Computed values

## monoclinic HfO2 (P21/c), interstitial Ag
r2SCAN meta-GGA results
Bader charge on Ag for defect charge state q = +3: 1.08 e
Bader charge on Ag for defect charge state q = +2: 0.83 e
Bader charge on Ag for defect charge state q = +1: 0.52 e
Bader charge on Ag for defect charge state q = -1: -0.26 e